First-principles data

The scandium–fluorine complex (Sc_{Hf}–F_{i}) in m-hafnia was studied in r2SCAN meta-GGA (remark: the host may rearrange around Sc_Hf–F_i(-1); Sc_Hf–F_i can rearrange into a lower defect), where its transition level above valence band (-1/-2) equals 0.93 eV. Within HSE06 hybrid DFT, the beryllium–chlorine complex (Be_{Si}–Cl_{C}) in 4H-silicon carbide is found to have a transition level above valence band (+1/0) of 2.61 eV, a transition level below conduction band (+1/0) of 0.53 eV, a transition level above valence band (0/-1) of 2.84 eV and a transition level below conduction band (0/-1) of 0.30 eV.